[r²SCAN] Sc6RuGe2 [P-62m, #189]: mean atoms-in-molecules (AIM) basin volume for Sc = 12.9 Å3, mean atoms-in-molecules (AIM) basin volume for Ru = 39.5 Å3, mean atoms-in-molecules (AIM) basin volume for Ge = 33.6 Å3
[r²SCAN] Al2MoO6 [P42/mnm, #136]: mean atoms-in-molecules (AIM) basin volume for Al = 3.2 Å3, mean atoms-in-molecules (AIM) basin volume for Mo = 8.2 Å3, mean atoms-in-molecules (AIM) basin volume for O = 11.9 Å3
[r²SCAN] BaZr2As2O [P4/mmm]: mean atoms-in-molecules (AIM) basin volume for Ba = 28.9 Å3, mean atoms-in-molecules (AIM) basin volume for Zr = 14.1 Å3, mean atoms-in-molecules (AIM) basin volume for As = 34.2 Å3, mean atoms-in-molecules (AIM) basin volume for O = 13.1 Å3
[r²SCAN] TmWO4Cl [P-1]: mean atoms-in-molecules (AIM) basin volume for Tm = 12.5 Å3, mean atoms-in-molecules (AIM) basin volume for W = 11.1 Å3, mean atoms-in-molecules (AIM) basin volume for O = 15.8 Å3, mean atoms-in-molecules (AIM) basin volume for Cl = 30.0 Å3
[r²SCAN] La3Cu4P4F2 [I4/mmm, #139]: mean atoms-in-molecules (AIM) basin volume for La = 19.8 Å3, mean atoms-in-molecules (AIM) basin volume for Cu = 12.2 Å3, mean atoms-in-molecules (AIM) basin volume for P = 21.1 Å3, mean atoms-in-molecules (AIM) basin volume for F = 12.5 Å3
[r²SCAN] HfCo2B2 [I4/mmm, #139]: mean atoms-in-molecules (AIM) basin volume for Hf = 11.4 Å3, mean atoms-in-molecules (AIM) basin volume for Co = 10.4 Å3, mean atoms-in-molecules (AIM) basin volume for B = 8.9 Å3
[r2SCAN+U+rVV10] K3Fe2Cl9 [P-3m1]: mean atoms-in-molecules (AIM) basin volume for K = 21.2 Å3, mean atoms-in-molecules (AIM) basin volume for Fe = 9.2 Å3, mean atoms-in-molecules (AIM) basin volume for Cl = 28.9 Å3
[r²SCAN] CuZn3InS5 [P1, #1]: mean atoms-in-molecules (AIM) basin volume for Cu = 14.2 Å3, mean atoms-in-molecules (AIM) basin volume for Zn = 13.2 Å3, mean atoms-in-molecules (AIM) basin volume for In = 18.4 Å3, mean atoms-in-molecules (AIM) basin volume for S = 26.0 Å3